First-principles data

| crystal | space group | system | method | result | experimental value |
|---|---|---|---|---|---|
| Ag4ZnCa | #216 | - | r²SCAN-L | electronic DOS in a window of about ±0.2 eV centered on the Fermi energy 0.485 states/eV per atom | - |
| LaAl | #221 | - | DFT-r2SCAN | electronic DOS in a window of about ±0.2 eV centered on the Fermi energy 0.302 states/eV per atom; Fermi velocity averaged over the Fermi surface 5.327 10⁵ m/s; polarization-averaged intraband plasma energy 3.134 eV; directionally averaged resistivity–mean free path product 35.56 10⁻¹⁶ Ω m² | - |
| Sn2Pb2HgTe5 | #44 | - | HSE12 | electronic DOS in a window of about ±0.2 eV centered on the Fermi energy 0.111 states/eV per atom | - |
| HfAuLi2 | F-43m | - | DFT (LDA) | electronic DOS in a window of about ±0.2 eV centered on the Fermi energy 1.139 states/eV per atom; Fermi velocity averaged over the Fermi surface 1.525 10⁵ m/s | - |
| Co8W | #139 | - | DFT-PBEsol | electronic DOS in a window of about ±0.2 eV centered on the Fermi energy 1.226 states/eV per atom; spin polarization near the Fermi level -53.47 %; shear modulus (VRH average) 125.7 GPa; Hill Young's modulus EH 324.2 GPa; elastic constant C11 455.6 GPa; elastic constant C12 98.50 GPa | - |
| ZnFeZr2 | #123 | - | DFT-PBEsol | electronic DOS in a window of about ±0.2 eV centered on the Fermi energy 0.693 states/eV per atom; Fermi velocity averaged over the Fermi surface 3.157 10⁵ m/s; spin polarization near the Fermi level 17.03 %; shear modulus (VRH average) 36.50 GPa; Hill Young's modulus EH 100.2 GPa; elastic constant C11 200.5 GPa | - |
| HfZrCu4 | F-43m | - | TM | electronic DOS in a window of about ±0.2 eV centered on the Fermi energy 1.247 states/eV per atom | - |
| Ga4PBi3 | #160 | - | DFT-r2SCAN | electronic DOS in a window of about ±0.2 eV centered on the Fermi energy 0.087 states/eV per atom | - |
| Ta2Cr2C3 | #12 | - | DFT-PBEsol | electronic DOS in a window of about ±0.2 eV centered on the Fermi energy 0.476 states/eV per atom; shear modulus (VRH average) 172.9 GPa; Hill Young's modulus EH 427.1 GPa; ν_VRH 0.235; longitudinal sound velocity vl (polycrystalline) 6.683 km s⁻¹; shear sound speed (polycrystalline) 3.933 km s⁻¹ | - |
| GaMnGe | #129 | (100) in-plane biaxial strain of -1.2% | MS-PBEl | electronic DOS in a window of about ±0.2 eV centered on the Fermi energy 0.410 states/eV per atom; spin polarization near the Fermi level 43.45 %; max. atomic spin moment ms 2.448 Bohr magnetons | unstrained GaMnGe (Cu2Sb type, P4/nmm): ordered moment 1.66 μB (for Mn, M(I) site) |
| ScBiS2 | C2/c | -0.8% uniaxial strain along [010] | DFT-HSE06 | electronic DOS in a window of about ±0.2 eV centered on the Fermi energy 0.120 states/eV per atom; energy difference ΔE with respect to the unstrained lattice 0.443 meV/atom; tension-positive uniaxial stress -0.684 GPa | - |
| Ru2SrGe2 | #139 | - | DFT-r2SCAN | electronic DOS in a window of about ±0.2 eV centered on the Fermi energy 0.397 states/eV per atom; polarization-averaged intraband plasma energy 2.826 eV; ab-plane unscreened plasma frequency 2.887 eV; ħω_p,c 2.699 eV; directionally averaged resistivity–mean free path product 26.95 10⁻¹⁶ Ω m²; in-plane ρ0 × λ (⊥ c) 26.29 10⁻¹⁶ Ω m² | - |
| In4Cu2Ni | #166 | - | DFT-PBEsol | electronic DOS in a window of about ±0.2 eV centered on the Fermi energy 0.428 states/eV per atom | - |
| Co3Mg2As | #166 | - | DFT (LDA) | electronic DOS in a window of about ±0.2 eV centered on the Fermi energy 1.081 states/eV per atom; spin polarization near the Fermi level -56.35 %; max. atomic spin moment ms 0.647 Bohr magnetons | - |
| Pb2RuCaO6 | #148 | - | revTPSS | electronic DOS in a window of about ±0.2 eV centered on the Fermi energy 0.279 states/eV per atom; spin polarization near the Fermi level 43.26 %; max. atomic spin moment ms 1.294 Bohr magnetons | - |
| ordered CGe0.6Si0.4 | #160 | - | DFT-PBEsol | electronic DOS in a window of about ±0.2 eV centered on the Fermi energy 0.173 states/eV per atom | - |
| NiPTe | P3m1 | - | r²SCAN+rVV10 | electronic DOS in a window of about ±0.2 eV centered on the Fermi energy 0.370 states/eV per atom; Fermi velocity averaged over the Fermi surface 7.759 10⁵ m/s | - |
| Heusler Co2MnGa | Fm-3m | +1% biaxial strain in the (111) plane | DFT-PBEsol | electronic DOS in a window of about ±0.2 eV centered on the Fermi energy 0.577 states/eV per atom; Fermi velocity averaged over the Fermi surface 1.884 10⁵ m/s; spin polarization near the Fermi level 72.74 %; max. atomic spin moment ms 2.665 Bohr magnetons; energy difference ΔE with respect to the unstrained lattice 3.370 meV/atom; avg. in-plane stress (+ = tension) 4.677 GPa | unstrained Co2MnGa (L21, Fm-3m): ordered moment 3 μB (for Mn) |
| Hf2CN | #59 | - | DFT-PBEsol | electronic DOS in a window of about ±0.2 eV centered on the Fermi energy 0.191 states/eV per atom | - |
| Ni3Sn-type Rh3Mo | - | - | r²SCAN+SOC | electronic DOS in a window of about ±0.2 eV centered on the Fermi energy 0.793 states/eV per atom | - |
| InGeTe2 | R-3m | +0.5% uniaxial strain along [1-100] | vdW-DF3-opt1 | electronic DOS in a window of about ±0.2 eV centered on the Fermi energy 0.435 states/eV per atom; Fermi velocity averaged over the Fermi surface 7.244 10⁵ m/s | - |
| La3Ga2 | I4/mmm | +3% biaxial strain in the (001) plane, other dimensions held | r²SCAN+SOC | electronic DOS in a window of about ±0.2 eV centered on the Fermi energy 1.235 states/eV per atom; energy difference ΔE with respect to the unstrained lattice 13.82 meV/atom; avg. in-plane stress (+ = tension) 2.376 GPa | - |
| AuPdCa2 | #225 | (110) in-plane biaxial strain of +1% | MS2 | electronic DOS in a window of about ±0.2 eV centered on the Fermi energy 0.442 states/eV per atom; Fermi velocity averaged over the Fermi surface 7.179 10⁵ m/s; energy difference ΔE with respect to the unstrained lattice 1.294 meV/atom; avg. in-plane stress (+ = tension) 0.887 GPa | - |
| Zn3Au | #221 | - | AM05 | electronic DOS in a window of about ±0.2 eV centered on the Fermi energy 0.240 states/eV per atom; Fermi velocity averaged over the Fermi surface 13.36 10⁵ m/s; shear modulus (VRH average) 27.58 GPa; Hill Young's modulus EH 76.73 GPa; elastic constant C11 149.6 GPa; elastic constant C12 101.7 GPa | - |
| Al4NP2Sb | #156 | - | DFT-HSE06 | electronic DOS in a window of about ±0.2 eV centered on the Fermi energy 0.073 states/eV per atom; elastic constant C11 94.95 GPa; elastic constant C12 95.71 GPa; elastic constant C13 57.12 GPa; elastic constant C33 181.0 GPa; elastic constant C44 35.16 GPa | - |
| CuCr2MnN | #123 | - | DFT-r2SCAN | electronic DOS in a window of about ±0.2 eV centered on the Fermi energy 0.647 states/eV per atom; spin polarization near the Fermi level 44.24 %; max. atomic spin moment ms 3.343 Bohr magnetons | - |
| WTa4 | #166 | under uniaxial strain of -4.5% in the [11-20] direction, other dimensions fixed | DFT-HSE06 | electronic DOS in a window of about ±0.2 eV centered on the Fermi energy 0.804 states/eV per atom; energy difference ΔE with respect to the unstrained lattice 40.02 meV/atom; tension-positive uniaxial stress -16.86 GPa | - |
| Zr3Zn | #59 | - | DFT (LDA) | electronic DOS in a window of about ±0.2 eV centered on the Fermi energy 1.018 states/eV per atom | - |
| CuNiSb2 | #164 | - | HISS | electronic DOS in a window of about ±0.2 eV centered on the Fermi energy 0.246 states/eV per atom; Fermi velocity averaged over the Fermi surface 10.32 10⁵ m/s | - |
| PtRu3 | #221 | using the Fe3Pt cell parameters | DFT-PBEsol | electronic DOS in a window of about ±0.2 eV centered on the Fermi energy 0.835 states/eV per atom; Fermi velocity averaged over the Fermi surface 7.119 10⁵ m/s | - |
| InSc4SiC2 | #187 | - | DFT-PBEsol | electronic DOS in a window of about ±0.2 eV centered on the Fermi energy 0.498 states/eV per atom; shear modulus (VRH average) 63.14 GPa; Hill Young's modulus EH 156.2 GPa; elastic constant C11 194.4 GPa; elastic constant C12 63.70 GPa; elastic constant C13 43.18 GPa | - |
| V2CuC | R-3m | on the lattice of V2RhC | DFT (LDA) | electronic DOS in a window of about ±0.2 eV centered on the Fermi energy 0.744 states/eV per atom; Fermi velocity averaged over the Fermi surface 2.798 10⁵ m/s | - |